Computed values

ordered Ge₀.₇Si₀.₃ (R3m, no. 160), neutral Si vacancy defect (Vac_Si) (site 2 of 3), supercell of 30 atoms
functional: DFT (PBE)
computed gap between filled and empty levels: 0.000 eV

Y₃InC (Pm3̄m, no. 221), neutral In vacancy defect (Vac_In), supercell of 35 atoms
functional: DFT (LDA)
computed gap between filled and empty levels: 0.000 eV